Calculated properties

Crystal; Case; Theory; Remark; Total electron-impact ionization cross section at 8 eV [Å²]; Total electron-impact ionization cross section at 10 eV [Å²]; Total electron-impact ionization cross section at 12 eV [Å²]; Total electron-impact ionization cross section at 15 eV [Å²]; Total electron-impact ionization cross section at 20 eV [Å²]; Total electron-impact ionization cross section at 30 eV [Å²]
gaseous LuH2; name: lutetium dihydride; binary-encounter-Bethe (BEB) theory on G0W0 levels//ωB97X-D3(BJ); not checked against measurements; 0.241; 0.654; 1.44; 2.59; 3.98; 5.46
gaseous SrI; name: strontium monoiodide; binary-encounter-Bethe (BEB) theory on G0W0 levels//ωB97X-D3(BJ); not checked against measurements; 1.42; 2.99; 5.16; 7.61; 10.0; 12.0
gaseous Ti(C5Me5)(OMe); name: methoxo(pentamethylcyclopentadienyl)titanium; binary-encounter-Bethe (BEB) theory on G0W0 levels//ωB97X-D3(BJ); not checked against measurements; 0.486; 1.77; 3.41; 7.01; 15.1; 26.3
gaseous Sb(NMe2); name: (dimethylamido)antimony; binary-encounter-Bethe (BEB) theory on G0W0 levels//ωB97X-D3(BJ); "not checked against measurements; a ground state's spin is unsure"; 0.183; 1.06; 2.12; 3.76; 6.83; 10.8
gaseous In(NEtMe)2; name: bis(ethylmethylamido)indium; binary-encounter-Bethe (BEB) theory on G0W0 levels//ωB97X-D3(BJ); not checked against measurements; 0.200; 1.26; 2.43; 5.35; 11.5; 20.2
gaseous Rh(Me-amd); name: (N,N'-dimethylacetamidinato)rhodium; binary-encounter-Bethe (BEB) theory on G0W0 levels//ωB97X-D3(BJ); "not checked against measurements; a ground state's spin is unsure"; 0.882; 2.61; 4.43; 7.34; 12.6; 19.6
gaseous Ru(EtCp)Me; name: (ethylcyclopentadienyl)(methyl)ruthenium; binary-encounter-Bethe (BEB) theory on G0W0 levels//ωB97X-D3(BJ); not checked against measurements; 0.350; 1.68; 3.43; 6.98; 13.3; 21.9
gaseous Te(iPr); name: isopropyltellurium; binary-encounter-Bethe (BEB) theory on G0W0 levels//ωB97X-D3(BJ); "not checked against measurements; a structure keeps a stray imaginary mode"; 0.0370; 0.863; 2.03; 3.93; 7.29; 11.7